Computed values

compound	functional	remark	result
scandium disilicate (110)/tin(100) interface	r²SCAN+rVV10	this method failed a lab check: a work of adhesion's change between two substrates	ideal work of separation (W$_{sep}$) 0.39 J m⁻²; work of adhesion (capped at twice the metal surface energy) 0.39 J m⁻²; contact angle θ 110 degrees
orthorhombic platinum monogermanide (001)/tetragonal Sr$_{2}$ZnN$_{2}$(001)	r²SCAN+rVV10 with HSE06 band edges	this method failed a lab check: a barrier's change between two metals on one substrate	n-type barrier height 0.39 eV; p-type barrier height 1.23 eV
body-centered cubic niobium(100) on tetragonal Zr$_{3}$GeO$_{8}$(001)	r²SCAN+rVV10	-	minimum interfacial distance 2.04 Å; potential step due to the interface dipole -0.31 eV
In$_{0.6875}$Ga$_{0.3125}$P/Al$_{0.75}$Ga$_{0.25}$As interface grown on In$_{0.6875}$Ga$_{0.3125}$P(001)	HSE06 with spin–orbit coupling	-	conduction band lineup (Al$_{0.75}$Ga$_{0.25}$As measured from In$_{0.6875}$Ga$_{0.3125}$P) 0.316 eV; valence band lineup (In$_{0.6875}$Ga$_{0.3125}$P measured from Al$_{0.75}$Ga$_{0.25}$As) -0.104 eV; theoretical band gap E$_{g}$ of In$_{0.6875}$Ga$_{0.3125}$P 1.632 eV; theoretical band gap E$_{g}$ of Al$_{0.75}$Ga$_{0.25}$As 1.844 eV
titanium digermanide/aluminum nitride (10$\bar{1}$0) Schottky junction	DFT (r2SCAN)	-	interfacial energy γ 1.40 J m⁻²
hexagonal ruthenium(10$\bar{1}$0) on tetragonal lead tetrafluoride (001)	r²SCAN+rVV10	-	minimum interfacial distance 1.92 Å; potential step due to the interface dipole -3.57 eV
ML zirconium nitride chloride/arsenic(01$\bar{1}$2)	r²SCAN+rVV10	-	unrelaxed separation energy per unit area 0.272 J m⁻²; height of the monolayer above the substrate surface 3.41 Å; work function Φ of the contact 4.606 eV; VL shift on addition of the two-dimensional layer 0.149 eV
trigonal lithium hexafluorozirconate (10$\bar{1}$0) with a cubic zirconia(110) overlayer	r²SCAN+rVV10 with HSE06 band edges	-	valence band lineup (ZrO$_{2}$ measured from Li$_{2}$ZrF$_{6}$) 3.89 eV; conduction band lineup (ZrO$_{2}$ measured from Li$_{2}$ZrF$_{6}$) -0.10 eV
molybdenum mononitride (10$\bar{1}$1)/chromium(110) interface	r²SCAN+rVV10	this method failed its lab check	ideal work of separation (W$_{sep}$) 3.66 J m⁻²; work of adhesion (capped at twice the metal surface energy) 3.66 J m⁻²
Mg-terminated magnesium diboride (0001)/beryllium(0001) interface	r²SCAN+rVV10	-	ideal work of separation (W$_{sep}$) 2.74 J m⁻²; work of adhesion (capped at twice the metal surface energy) 2.74 J m⁻²; contact angle θ 68 degrees; interfacial spacing d 2.31 Å
Nb5Si3 on Si(111), with segregated S	DFT (r2SCAN)	-	interfacial energy γ 1.03 J m⁻²
F-43m BN(110) on Fm-3m GeTe(110)	r²SCAN+rVV10 with HSE06 band edges	-	valence band lineup (BN measured from GeTe) -3.44 eV; conduction band lineup (BN measured from GeTe) 2.07 eV